First-principles data

r2SCAN meta-GGA run on TiPd3In (space group C2/c, monoclinic) finished: average Ti Bader charge = 1.48 e, average Pd Bader charge = -0.66 e, average In Bader charge = 0.49 e
r²SCAN+rVV10 run on GaRhF6 (space group C2/m, monoclinic) finished: average Ga Bader charge = 2.21 e, average Rh Bader charge = 1.72 e, average F Bader charge = -0.66 e
r2SCAN meta-GGA run on Hf5NbSi4 (space group P4/m, tetragonal) finished: average Hf Bader charge = 1.23 e, average Nb Bader charge = 0.34 e, average Si Bader charge = -1.62 e
r²SCAN+rVV10 run on FrAuBr4 (space group P21/c) finished: average Fr Bader charge = 0.86 e, average Au Bader charge = 0.53 e, average Br Bader charge = -0.35 e
r2SCAN meta-GGA run on Pd4Ag3Bi (space group I4/mmm) finished: average Pd Bader charge = -0.21 e, average Ag Bader charge = 0.08 e, average Bi Bader charge = 0.58 e
r2SCAN meta-GGA run on Ni8Ga2Si (space group C2/m, monoclinic) finished: average Ni Bader charge = -0.15 e, average Ga Bader charge = 0.39 e, average Si Bader charge = 0.40 e
r2SCAN meta-GGA run on Rh2SiAs (space group Pmn2_1, orthorhombic) finished: average Rh Bader charge = -0.46 e, average Si Bader charge = 0.83 e, average As Bader charge = 0.08 e
r²SCAN+rVV10 run on NH4AlI4 (space group I4_1/a, tetragonal) finished: average N Bader charge = -1.14 e, average H Bader charge = 0.48 e, average Al Bader charge = 2.20 e, average I Bader charge = -0.74 e
r²SCAN+rVV10 run on C15H10N2S (space group P-1, triclinic) finished: average C Bader charge = 0.10 e, average H Bader charge = 0.10 e, average N Bader charge = -1.34 e, average S Bader charge = 0.21 e
r2SCAN meta-GGA run on Y4Ga3Si (space group Pmm2, orthorhombic) finished: average Y Bader charge = 1.55 e, average Ga Bader charge = -1.50 e, average Si Bader charge = -1.71 e
r2SCAN meta-GGA run on YbZrAs2 (space group R-3m, rhombohedral) finished: average Yb Bader charge = 1.48 e, average Zr Bader charge = 1.79 e, average As Bader charge = -1.63 e
r2SCAN meta-GGA run on Sr3RuC4 (space group C2/m, monoclinic) finished: average Sr Bader charge = 1.42 e, average Ru Bader charge = -0.64 e, average C Bader charge = -0.90 e
r²SCAN+U run on MnFe3(PO4)4 (space group Pc, monoclinic) finished: average Mn Bader charge = 1.94 e, average Fe Bader charge = 2.03 e, average P Bader charge = 3.88 e, average O Bader charge = -1.47 e
r2SCAN meta-GGA run on AgRhSe2 (space group C2/m, monoclinic) finished: average Ag Bader charge = 0.33 e, average Rh Bader charge = 0.36 e, average Se Bader charge = -0.35 e
r2SCAN meta-GGA run on Ti2O(PO4)2 (space group P-1, triclinic) finished: average Ti Bader charge = 2.39 e, average P Bader charge = 3.91 e, average O Bader charge = -1.40 e
r2SCAN meta-GGA run on ThCo5 (space group P6/mmm) finished: average Th Bader charge = 1.61 e, average Co Bader charge = -0.32 e
r2SCAN meta-GGA run on La4RhPtAu2 (space group P2/m, monoclinic) finished: average La Bader charge = 1.49 e, average Rh Bader charge = -1.68 e, average Pt Bader charge = -1.71 e, average Au Bader charge = -1.29 e
r²SCAN+rVV10 run on RbKMg2P2 (space group P4mm, tetragonal) finished: average Rb Bader charge = 0.72 e, average K Bader charge = 0.76 e, average Mg Bader charge = 1.60 e, average P Bader charge = -2.33 e
r2SCAN meta-GGA run on Ba2AgSn3 (space group Fmmm, orthorhombic) finished: average Ba Bader charge = 1.29 e, average Ag Bader charge = -0.53 e, average Sn Bader charge = -0.68 e
r2SCAN meta-GGA run on BaPaNbO6 (space group P-31c, trigonal) finished: average Ba Bader charge = 1.70 e, average Pa Bader charge = 2.93 e, average Nb Bader charge = 2.83 e, average O Bader charge = -1.24 e
r2SCAN meta-GGA run on Y3ScC2Te2 (space group P3m1, trigonal) finished: average Y Bader charge = 1.80 e, average Sc Bader charge = 1.72 e, average C Bader charge = -2.28 e, average Te Bader charge = -1.29 e
r2SCAN meta-GGA run on KTiS2 (space group R-3m, rhombohedral) finished: average K Bader charge = 0.79 e, average Ti Bader charge = 1.74 e, average S Bader charge = -1.27 e
r²SCAN+U run on Bi2CuTiO6 (space group P21/c) finished: average Bi Bader charge = 1.98 e, average Cu Bader charge = 1.23 e, average Ti Bader charge = 2.35 e, average O Bader charge = -1.26 e
r²SCAN+rVV10 run on KPt2Te3 (space group R-3m, rhombohedral) finished: average K Bader charge = 0.81 e, average Pt Bader charge = -0.48 e, average Te Bader charge = 0.05 e